Simulation summary

| Formula | System | Theory | Remark | Result |
|---|---|---|---|---|
| 4H-silicon carbide | manganese substituting for carbon, polytype 4H, k site, charge state +1, 2 unpaired e⁻, off-site Mn_i-V_C-like configuration, carrier scattering excluded, N_def = 1E20/cm³ | r2SCAN + T-matrix and Boltzmann transport | this method missed its lab check on dopants that give free carriers; leaves out scattering by the defect's spin or reorientation | mode-averaged phonon scattering rate at 2 THz due solely to defect-induced mass disorder 0.18 ns⁻¹; mode-averaged phonon scattering rate at 3 THz due solely to defect-induced mass disorder 1.1 ns⁻¹; mode-averaged phonon scattering rate at 4 THz due solely to defect-induced mass disorder 4.5 ns⁻¹; mode-averaged phonon scattering rate at 6 THz due solely to defect-induced mass disorder 56 ns⁻¹; mode-averaged phonon scattering rate at 8 THz due solely to defect-induced mass disorder 120 ns⁻¹; mode-averaged phonon scattering rate at 12 THz due solely to defect-induced mass disorder 49 ns⁻¹ |
| zinc-blende ZnSe | arsenic substituting for selenium, charge state -1, free-carrier scattering neglected, defect concentration 1 × 10²⁰ cm⁻³ | PBEsol (partly with r2SCAN force constants) + T-matrix and Boltzmann transport | the same calculation in r2SCAN missed its lab check on dopants that give free carriers; the change in the bonds probably reaches beyond the atoms calculated | mode-averaged phonon scattering rate at 0.5 THz due solely to defect-induced mass disorder 7.5e-05 ns⁻¹; mode-averaged phonon scattering rate at 1 THz due solely to defect-induced mass disorder 0.0016 ns⁻¹; mode-averaged phonon scattering rate at 1.5 THz due solely to defect-induced mass disorder 0.015 ns⁻¹; mode-averaged phonon scattering rate at 2 THz due solely to defect-induced mass disorder 0.068 ns⁻¹; mode-averaged phonon scattering rate at 3 THz due solely to defect-induced mass disorder 0.040 ns⁻¹ |